At the PET-MAD-S 1.6+D3(BJ) (machine-learned potential) level, Ge2TeSSe2 (P21) (remark: doubtful: the cell and its end members may not have kept one structure) shows a ΔE_mix vs. P21/c GeSSe and P21/c GeTeSe of 8.684 meV atom⁻¹.